First-principles data

formula & space group & case & theory & remark & result \\
\hline
HfTa3C2 & P-3m1 & - & DFT (r2SCAN) & - & formation energy -0.7 eV atom⁻¹ \\
RhGe32Si31 & P-43m & (211) surface & DFT (r2SCAN) & - & surface energy per unit area 1.3 J m-2 \\
VLiSi2O6 pyroxene & - & - & r2SCAN+U & - & rigidity modulus 73 GPa; E-modulus 185 GPa \\
Y4C7 & P21/c & interstitial Mg & a hydrogen-like model (on r2SCAN's band mass) & a hydrogen-like estimate & donor energy level below the bottom of the conduction band 0.00 eV; energy separation between the deepest defect level and the nearest band edge 0.01 eV \\
Ga2TeS2 & #109 & - & r2SCAN+rVV10 & - & formation energy -0.7 eV atom⁻¹ \\
Sr8Pd23PtO32 & I-4m2 & (110) surface & DFT (r2SCAN) & - & surface energy per unit area 1.7 J m-2 \\
ordered Sr0.5Ca0.5N(100) & #12 & - & DFT (r2SCAN) & - & surface energy per unit area 0.6 J m-2 \\
Sc3Cu3Sb4 & I-43d & (310) surface & DFT (r2SCAN) & may be polar & surface energy per unit area 0.9 J m-2 \\
AlHf2Si2(310) & #127 & - & DFT (r2SCAN) & - & surface energy per unit area 1.4 J m-2 \\
CaIrO3 & Cmcm & neutral O vacancy, O-rich & DFT (r2SCAN) & - & formation energy E_f 3.5 eV \\
Pt40Fe15Zr & #1 & - & DFT (r2SCAN) & - & formation energy -0.3 eV atom⁻¹ \\
BeHfB(10-12) & #194 & - & DFT (r2SCAN) & - & surface energy per unit area 2.7 J m-2 \\